Simulation summary

At the r2SCAN level, lead at the iron position (4-fold site) in inverse spinel Fe3O4 (4.17% Pb) shows a lattice constant a of 8.522 Å, a mean distance from the doped site to its 4 nearest neighbours of 2.266 Å and a change in volume per atom of 2.556 %.
According to optB88-vdW, the CN3Nb2Ta2(11-20) surface (space group P-3m1) (4.6 Å film) has a calculated band gap of 0.00 eV.
At the PBEsol level, Sr2YO3 (space group C2/m) shows a volume of 15.4 Å³ per atom.
At the r2SCAN level, As2BiP3Y6 (space group C2) shows a density of states within about 0.4 eV of the Fermi level of 0.105 states/eV per atom and an energy of mixing from Y6As5Bi and Y6P5Bi in the C2/m structure of 4.708 meV/atom.
At the LDA level, MoTe4V (space group P-3m1) (remark: doubtful: the moment doesn't fit the electron count, so bands are partly filled on this k-mesh) shows a largest spin moment on one atom of 1.213 μB.
According to r2SCAN, a neutral vacant zinc site (5-fold site) in AlLa2Pt4Zn3 (space group P-4m2) (30-atom cell) has a density of states within about 0.4 eV of the Fermi level of 0.519 states/eV per atom.
According to r2SCAN, C40 TaSi2 (space group P6422) has a lattice constant a of 4.779 Å and a lattice constant c of 6.555 Å. Experimentally, it has a = 4.773, c = 6.552 Å (CrSi2 type).
According to PBEsol, CdSb4Sn2Zn (space group I-4) has a formation energy of 0.00 eV per atom.